bixbyite In2O3 in Ia-3, no. 206, complex formed by a Hf atom occupying an In lattice site and a Mg atom occupying an In lattice site, charge +1, spin 1/2, on the In site with 6 O at a mean 2.18 Å and the In site with 6 O at a mean 2.19 Å, about C1 symmetry, nucleus: In with 6 O at 2.12 to 2.29 Å, 2.29 Å from the atom with the most spin
functional: PBEsol on HSE06 geometries
¹¹⁵In nuclear quadrupole coupling constant: 154 MHz
integrated spin magnetization in the atom's Voronoi volume: -0.004 electrons